First-principles data

formula & symmetry & functional & result \\
\hline
TiC$_2$N$_6$H$_{12}$F$_6$ & #12 & r2SCAN+rVV10 & mean on site force constant (Ti) 504 N/m; mean on site force constant (C) 994 N/m; mean on site force constant (N) 892 N/m; mean on site force constant (H) 270 N/m; mean on site force constant (F) 122 N/m \\
scandium aluminum nitride Sc$_3$AlN$_2$ & #194 & DFT-r2SCAN & mean on site force constant (Sc) 209 N/m; mean on site force constant (Al) 62 N/m; mean on site force constant (N) 189 N/m \\
PbO2 & C2/m & DFT-r2SCAN & mean on site force constant (Pb) 296 N/m; mean on site force constant (O) 159 N/m \\
Ba$_2$(CO$_3$)F$_2$ & #60 & DFT-r2SCAN & mean on site force constant (Ba) 111 N/m; mean on site force constant (C) 864 N/m; mean on site force constant (O) 361 N/m; mean on site force constant (F) 60 N/m \\
bismuth oxide Bi$_{13}$O$_{20}$ & #197 & DFT-r2SCAN & mean on site force constant (Bi) 222 N/m; mean on site force constant (O) 135 N/m \\
K2CN2 & C2/m & DFT-r2SCAN & mean on site force constant (K) 42 N/m; mean on site force constant (C) 833 N/m; mean on site force constant (N) 445 N/m \\
Sr$_3$Ga$_3$Ge$_2$NbO$_{14}$ & #150 & DFT-r2SCAN & mean on site force constant (Sr) 107 N/m; mean on site force constant (Ga) 354 N/m; mean on site force constant (Ge) 606 N/m; mean on site force constant (Nb) 451 N/m; mean on site force constant (O) 240 N/m \\
lithium chromium chloride Li$_2$CrCl$_4$ & #15 & r2SCAN+U & mean on site force constant (Li) 32 N/m; mean on site force constant (Cr) 129 N/m; mean on site force constant (Cl) 66 N/m \\
MgZnTe2 & R3m & r2SCAN+rVV10 & mean on site force constant (Mg) 90 N/m; mean on site force constant (Zn) 75 N/m; mean on site force constant (Te) 108 N/m \\
NiAu2(NH3)2(CN)4 & C2/c & r2SCAN+rVV10 & mean on site force constant (Ni) 199 N/m; mean on site force constant (Au) 203 N/m; mean on site force constant (C) 729 N/m; mean on site force constant (N) 723 N/m; mean on site force constant (H) 275 N/m \\
C$_7$H$_5$CuN$_3$O$_2$ & #62 & r2SCAN+rVV10 & mean on site force constant (Cu) 214 N/m; mean on site force constant (C) 796 N/m; mean on site force constant (O) 434 N/m; mean on site force constant (N) 693 N/m; mean on site force constant (H) 231 N/m \\
rubidium tantalum chloride RbTaCl$_6$ & #15 & r2SCAN+rVV10 & mean on site force constant (Rb) 18 N/m; mean on site force constant (Ta) 315 N/m; mean on site force constant (Cl) 94 N/m \\
titanium tantalum carbide TiTa$_3$C$_4$ & #221 & DFT-r2SCAN & mean on site force constant (Ti) 204 N/m; mean on site force constant (Ta) 252 N/m; mean on site force constant (C) 261 N/m \\
IrPTe & Pbca & DFT-r2SCAN & mean on site force constant (Ir) 284 N/m; mean on site force constant (P) 228 N/m; mean on site force constant (Te) 221 N/m \\
rhombohedral NdAlO$_3$ & - & DFT-r2SCAN & mean on site force constant (Nd) 212 N/m; mean on site force constant (Al) 331 N/m; mean on site force constant (O) 222 N/m \\
Li$_4$P$_2$S$_6$ & #164 & DFT-r2SCAN & mean on site force constant (Li) 26 N/m; mean on site force constant (P) 379 N/m; mean on site force constant (S) 145 N/m \\